crystal	system	theory	remark	result
amorphous SiO2 with 4.1 OH per nm²	reaction Mo(cht)(CO)3 → Mo(cht)(CO)2* + CO (Mo(cht)(CO)3 = tricarbonyl(cycloheptatriene)molybdenum) at a full inhibitor layer of trimethoxy(propyl)silane (bound by Si(nPr)(OMe)3 + H* → SiC5H13O2* + CH4O; 2.8 per nm²), 1.45 nm² cell	optB88-vdW//r2SCAN+rVV10	not checked against measurements; a structure isn't fully relaxed; from a constrained structure, not a true saddle; one patch of a glass that a learned potential made; the slab has a lower form	ETS relative to the separated reactants 4.08 eV; ETS − EIS, with the adsorbed state as initial state (IS) 4.88 eV; ETS(inhibited) − ETS(uninhibited), each at its best site 3.67 eV
bare W(110) slab	reaction MoCl5 → MoCl4* + Cl* at a full inhibitor layer of 2,2,6,6-tetramethyl-3,5-heptanedione (enol) (bound by Hthd → C11H19O2* + ½ H2; 1.3 per nm²), simulation cell cross-section 1.48 nm²	optB88-vdW//r2SCAN+rVV10	not checked against measurements; from a constrained structure, not a true saddle	ETS relative to the separated reactants -3.46 eV; ETS(inhibited) − ETS(uninhibited), each at its best site 2.54 eV
amorphous Si₃N₄ with 4.3 NH₂ and 4.3 NH per 100 Å² of surface	reaction Ru(tmm)(CO)3 → Ru(tmm)(CO)2* + CO (Ru(tmm)(CO)3 = tricarbonyl(trimethylenemethane)ruthenium) at a full inhibitor layer of butylamine (bound by BuNH2 → C4H11N*; 1.7 per nm²), less one molecule per cell,, simulation cell cross-section 1.16 nm²	optB88-vdW//r2SCAN+rVV10	not checked against measurements; a lower path may exist; an unconfirmed saddle; its edge-sharing tetrahedra may be unusually reactive; one patch of a glass that a learned potential made; other bonds change too; the slab has a lower form; the top may be a constrained point on the way into the layer	ETS relative to the separated reactants 0.61 eV; ETS − EIS, with the adsorbed state as initial state (IS) 1.51 eV; ETS(inhibited) − ETS(uninhibited), each at its best site -0.10 eV
bare Ru(0001) slab	reaction Ru(tmm)(CO)3 → C7H5O3Ru* + H* (by C-H scission; Ru(tmm)(CO)3 = tricarbonyl(trimethylenemethane)ruthenium) at a full inhibitor layer of thiophene (bound by thiophene → C4H4S*; 2.5 per nm²), less one molecule per cell,, simulation cell cross-section 1.57 nm²	r2SCAN+rVV10	not checked against measurements; the top may be a constrained point on the way into the layer	ETS relative to the separated reactants -0.59 eV; ETS(inhibited) − ETS(uninhibited), each at its best site 3.04 eV